First-principles data

DFT-r2SCAN predicts that La9Al3O2 in P-3m1 has an interstitial electron count per f.u. of 0.39. DFT-r2SCAN gives Y6Al2N in Fm-3m an interstitial electron count per f.u. of 0.69. DFT-r2SCAN gives Mg13Co in C2/m an interstitial electron count per f.u. of 1.21. DFT-r2SCAN predicts that Ba6Si2Bi in Immm has an interstitial electron count per f.u. of 0.36.